Simulation summary

PbSbF7 (space group P-1, No. 2) by r2SCAN+rVV10 -> ρ 6.31 g/cm³, cohesive energy E_c 3.96 eV/atom
CDP (space group P2_1, No. 4) by r2SCAN -> ρ 3.25 g/cm³, ΔE vs. competing phases -19 meV/atom, cohesive energy E_c 4.48 eV/atom [expt.: CsH2PO4 (monoclinic, P21/m): density = 3.2 g/cm³]
La2KCl5 (space group I4/mcm, No. 140) by r2SCAN -> ρ 3.73 g/cm³, ΔE vs. competing phases 79 meV/atom, cohesive energy E_c 4.27 eV/atom
In3Au2PtLu3 (space group P-62m, No. 189) by r2SCAN -> ρ 12.59 g/cm³, ΔE vs. competing phases -10 meV/atom, cohesive energy E_c 4.54 eV/atom, DOS(E_F) 0.38 per eV per atom
TaTe5 (space group Cmcm, No. 63) by PBE -> ρ 6.54 g/cm³, ΔE vs. competing phases 34 meV/atom, cohesive energy E_c 3.54 eV/atom, DOS(E_F) 0.47 per eV per atom
MnVO3 (space group P-1) by r2SCAN+U -> ρ 4.82 g/cm³, ΔE vs. competing phases 12 meV/atom
Ge2As2Te5 (space group Cm, No. 8) by r2SCAN+rVV10 -> ρ 6.25 g/cm³, cohesive energy E_c 2.99 eV/atom [expt.: Ge2As2Te5 (trigonal, P-3m1): density = 6.3 g/cm³ (X-ray density)]
Na2MnP (space group Cmcm) by r2SCAN -> ρ 2.26 g/cm³, ΔE vs. competing phases 32 meV/atom, cohesive energy E_c 2.69 eV/atom, DOS(E_F) 0.15 per eV per atom
BaFeMo2O8 (space group P-3m1) by r2SCAN -> ρ 4.22 g/cm³, ΔE vs. competing phases 47 meV/atom, cohesive energy E_c 5.69 eV/atom
HgPb4S5 (space group Amm2, No. 38) by r2SCAN+rVV10 -> ρ 7.56 g/cm³, ΔE vs. competing phases 20 meV/atom, cohesive energy E_c 3.42 eV/atom
CeCl2F (space group C2/c, No. 15) by r2SCAN -> ρ 4.08 g/cm³, ΔE vs. competing phases 9 meV/atom, cohesive energy E_c 5.12 eV/atom
Cr2LiF6 (space group Pc, No. 7) by r2SCAN -> ρ 3.70 g/cm³, cohesive energy E_c 4.53 eV/atom